First-principles data

* Ti2SSe2Te (#156): rVV10 volume per atom 23.2 Å³/atom
* KInCl4 (#88): r²SCAN effective mass of electrons 0.60 mₑ
* SrAl2GaGe (#44): GGA-PBEsol polycrystalline P-wave velocity 4.623 km/s, transverse wave speed cT in a polycrystalline solid 2.495 km/s, θD from elastic constants 298.4 K
* SiGe (#8): GFN1-xTB (tight binding) volume per atom 23.1 Å³/atom
* Ta3IrGa5 (#189): PET-OMat-S (machine-learned potential) heat of formation -0.12 eV atom⁻¹
* TaNb3B2C2 (Cm): r²SCAN volume per atom 10.9 Å³/atom
* V2NbSi2 (#127): r²SCAN volume per atom 14.0 Å³/atom
* Sr2Se3 (#109): PET-OMat-S (machine-learned potential) (remark: without LO-TO splitting) ω_max(Γ) 232 cm⁻¹
* KLiMg3O4 (Cm): GGA-PBEsol calculated band gap Eg 3.35 eV
* Rh3Sn (#139), biaxially strained by -2% in the (100) plane: rMS-RPBEl electronic DOS in a window of about ±0.2 eV centered on the Fermi energy 1.247 states/eV per atom, Fermi velocity averaged over the Fermi surface 2.149 10⁵ m/s
* Zr2SnS3Se3 (#156): r²SCAN+D3(BJ) direction-averaged hole mass mh (harmonic mean) 0.291 mₑ
* hexagonal-diamond Ge (P63/mmc), +3% shear strain between [0001] and [11-20]: DFT-LDA strain energy per atom 2.527 meV atom⁻¹, shear stress component 1.220 GPa